Calculated properties

Q: What does DFT-PBEsol give for VO (P4/nmm)?
A: The DOS within ~0.2 eV of EF is 0.755 states/eV per atom and the Fermi-surface average of vF is 3.438 10⁵ m/s.

Task: estimate the DFT-PBEsol result for LiNbO3-type MgTiO3 (R3c, rhombohedral) (ε = +2% along [11-20], all other strain components zero).
Answer: computed bandgap 3.44 eV
Experiment gives unstrained MgTiO3 (geikielite, R-3) a band gap of 3.7 eV.

Task: estimate the r2SCAN0 result for Mg2CdZnTe2Se2 (Pmm2, orthorhombic).
Answer: V/N 29.0 Å^3/atom

Task: estimate the DFT-PBEsol result for SrInCuS3 (Cmcm, orthorhombic).
Answer: compression modulus 59 GPa

Task: estimate the MACE-MPA-0 (machine-learned potential) result for Ta3Nb3MoW2Mn3 (Imm2, orthorhombic).
Answer: compression modulus 263 GPa

Task: estimate the MS-PBEl result for NbPt2 (Immm).
Answer: heat of formation -0.78 eV atom⁻¹

Task: estimate the DFT (LDA) result for Mo4GaGeC2 (P-6m2, hexagonal).
Answer: DOS within ~0.2 eV of EF 0.528 states/eV per atom

Task: estimate the PET-OMAD-S (machine-learned potential) result for GaB4P4Sb (Imm2, orthorhombic).
Answer: θD from the mean sound velocity 615.8 K

Task: estimate the DFT-HSE06 result for Zr4NiSi (I422, tetragonal).
Answer: computed bandgap 0.00 eV

Task: estimate the DFT-r2SCAN result for Mo3Co (Pm-3n, cubic).
Answer: computed bandgap 0.00 eV

Q: What does DD-r2SCANH give for KMg4P3 (R-3m, rhombohedral)?
A: The computed bandgap is 2.41 eV.

Q: What does DFT-HSE06 give for CdZn3S3Se (R3m, rhombohedral) (under +4.5% shear between [0001] and [11-20])?
A: The lowest zone-centre optic mode frequency (negative when imaginary) is 42.48 cm⁻¹.

Task: estimate the DFT-r2SCAN result for Nb4SnC2P (P-6m2) (on the lattice of Nb4GaC2P).
Answer: DOS within ~0.2 eV of EF 0.395 states/eV per atom

Task: estimate the DFT (LDA) result for HfNi6Ga (P4/mmm).
Answer: computed bandgap 0.00 eV

Q: What does HSE12 give for ordered Cd0.6Hg0.4Se (I-4m2, tetragonal) (-2% [100] uniaxial strain)?
A: The V/N is 28.8 Å^3/atom.

Task: estimate the DFT-r2SCAN result for wurtzite ZnS (P63mc, hexagonal) (under +4.5% shear between [0001] and [11-20]).
Answer: ΔE vs. the undeformed cell 3.651 meV/atom and σ_shear 1.349 GPa

Q: What does DFT-r2SCAN give for RuCuBi2O6 (R3, rhombohedral) (at 2 GPa) (remark: not the ground state)?
A: The highest spin magnetic moment among all atomic sites is 1.398 Bohr magnetons.

Q: What does PET-MAD-S 1.6 (machine-learned potential) give for CaWF6 (Fm-3m, cubic)?
A: The compression modulus is 63 GPa.

Task: estimate the optB88-vdW result for K2H2SSe (Pm).
Answer: computed bandgap 2.96 eV

Task: estimate the DFT-r2SCAN result for Cr3N (P6322) (-4.5% biaxial strain in the (0001) plane).
Answer: V/N 9.5 Å^3/atom

Task: estimate the DFT-r2SCAN result for B2NAs (P-4m2, tetragonal).
Answer: lowest zone-centre optic mode frequency (negative when imaginary) 325.7 cm⁻¹

Task: estimate the PET-MAD-S 1.6 (machine-learned potential) result for In4Al3P4As3 (R3m, rhombohedral).
Answer: V/N 24.5 Å^3/atom

Q: What does DFT-PBEsol give for Cd2PbZnSTe3 (Amm2, orthorhombic) (lattice fixed to that of Cd2HgZnSTe3)?
A: The computed bandgap is 0.00 eV.

Q: What does DFT-r2SCAN give for Sn2Bi2Te4S (Cm)?
A: The ρ_calc is 6.471 g/cm³, the average nearest-neighbor distance is 2.893 Å, the cell parameter a is 14.06 Å, the b-axis lattice constant is 6.202 Å, the cell length c is 9.945 Å and the conventional unit-cell parameter β is 134.9 °.

Q: What does DFT-HSE06 give for Zr2O (P-3m1, trigonal)?
A: The V/N is 15.9 Å^3/atom.

Q: What does r2SCAN+D3(BJ) give for Y3TaSe7 (Cmcm, orthorhombic) (remark: doubtful: it includes the strain energy of another functional's geometry)?
A: The heat of formation is -1.63 eV atom⁻¹.

Q: What does DFT-PBEsol give for ScBi3S6 (R-3, rhombohedral)?
A: The mean electronic dielectric constant ε∞ is 11.18, the n_avg (long-wavelength limit, mean over directions) is 3.344 and the linear birefringence (e-ray index minus o-ray index) is -0.215.

Task: estimate the DFT-PBEsol result for Mg2TaAlB8 (P6/mmm, hexagonal).
Answer: heat of formation -0.33 eV atom⁻¹

Q: What does DFT-r2SCAN give for YNi4Sn (Cmmm)?
A: The DOS within ~0.2 eV of EF is 0.748 states/eV per atom.

Q: What does DFT-PBEsol give for Ra3Sr3SO5 (Cm, monoclinic)?
A: The static εr is 21.2.

Task: estimate the r2SCAN+D3(BJ)-ATM result for Ta2Hf5 (I4/mmm, tetragonal).
Answer: DOS within ~0.2 eV of EF 1.357 states/eV per atom

Task: estimate the DFT-r2SCAN result for InAsS3Se (P1).
Answer: ρ_calc 3.691 g/cm³, average nearest-neighbor distance 2.257 Å, cell parameter a 5.844 Å, b-axis lattice constant 5.951 Å, cell length c 6.254 Å and mean In-site bond distance (CN = 4) 2.525 Å